Computed values

At the HSE06 hybrid DFT level, interstitial vanadium (V, which isn't a vacancy) in diamond-cubic Ge in Fd-3m (at the measured lattice, charge +1, spin 2, about Td symmetry, nucleus: Ge with 4 Ge at 2.44 to 2.45 Å, 6.19 Å from the atom with the most spin, mean of 12 alike) (remark: a mean over unlike nuclei or directions; the isotropic part lacks core polarization) shows a principal HFCC A(⁷³Ge), smallest in magnitude of -0.85 MHz, an intermediate-magnitude principal value of the ⁷³Ge hyperfine tensor of -0.86 MHz and a ⁷³Ge principal hyperfine coupling constant (largest in magnitude) of -0.94 MHz.
At the r2SCAN meta-GGA level, an O atom (bonded to 3 Ga; 2.08 Å from the defect) at an O vacancy (charge +2; the missing O was bonded to 3 Ga; nearest metals Ga at 2.4 Å, Ga at 2.7 Å, Ga at 2.8 Å, Ga at 3.0 Å and Ga at 3.0 Å) in amorphous form of Ga$_{2}$O$_{3}$ (remark: such values missed their lab check; a learned potential made the glass) shows a ¹⁷O quadrupolar coupling constant C_Q of 6.20 MHz and an EFG asymmetry parameter η of 0.36.
According to HSE06 on r2SCAN geometries, an O atom (neighbours Ga at 1.79 Å (which has 4 O), In at 2.09 Å (6 O), In at 2.17 Å (5 O); 2.4 Å from the defect) at interstitial H (charge -1; as H on metal; nearest metals In at 1.7 Å, In at 2.1 Å, In at 2.9 Å, Ga at 3.0 Å and In at 3.6 Å) in amorphous In-Ga oxide (In:Ga = 3:1) (remark: such values missed their lab check; a learned potential made the glass; usually not the lowest form at this charge; includes a lasting rearrangement of the glass) has a ¹⁷O quadrupolar coupling constant C_Q of 5.50 MHz and an EFG asymmetry parameter η of 0.56.
At the r2SCAN+rVV10 level, the reaction Ge-Se + HCl → Ge-Cl + H-Se of one molecule with one Ge-Se bond in amorphous GeSe$_{2}$ network (one site chosen for a low-lying TS, d(Ge–Se) = 2.5 Å, ∠Ge–Se–Ge = 93°, 3 Se on the attacked Ge, 2 Ge on the leaving Se) (remark: a learned potential made the glass) shows a zero-point shift in the energy of the molecular precursor state at the bond (free gas and empty glass as reference) of 0.03 eV, a transition-state ΔZPE with respect to the free molecule and the bare glass of 0.00 eV and a ΔE$_{ZPE}$ for the reaction (starting from the free gas and the empty glass) of 0.04 eV.
According to r2SCAN + one-dimensional multiphonon theory with HSE06 coupling, $\mathrm{Cr_{Ti}}$ in rutile (titanium(IV) oxide) (total magnetic moment 2 μB for q = 0 and 3 μB for q = -1) (remark: depends on the cell's size; depends on where the coupling is taken; such values missed their lab check badly, and real capture can be far faster) has an electron capture cross section by direct multiphonon emission at room temperature for the defect in charge state 0 of 4.3e-17 cm².
At the r2SCAN meta-GGA level, Al on Sc's site in cubic Sc2O3 in Ia-3 (charge +1, C1 symmetry, atom: the defect's Al, with 5 O as neighbours) shows an Einstein frequency along the stiffest axis (all other atoms fixed) of 446 cm^-1, a middle principal Einstein frequency of the atom with the rest of the lattice held fixed of 394 cm^-1 and a lowest vibrational wavenumber from the single-atom partial Hessian (all other atoms frozen) of 357 cm^-1.
According to r2SCAN meta-GGA, the O-site Cl dopant in amorphous InGaZnO (In/Ga/Zn = 5/1/6) (at an O site with original bond lengths of 1.94, 1.97 and 2.03 Å (Zn–O) and 2.10 Å (In–O)) (remark: a learned potential made the glass; not checked against measurements; one site in one model; includes a lasting rearrangement of the glass) has a Fermi level, counted upwards from the conduction band minimum, at which the ion takes two electrons and parts into a neutral O vacancy and a distant ion (charge +1) of 1.28 eV.
According to r2SCAN meta-GGA, bulk GaSb (F-43m) in which 3.12% of the antimony sites are occupied by sulfur (impurity density 5.5×10²⁰ cm⁻³) (ordered neutral dopants, r2SCAN+rVV10 lattice parameters of the pristine host, spin-orbit coupling neglected) (remark: not checked against measurements) has a free electrons per dopant of 1.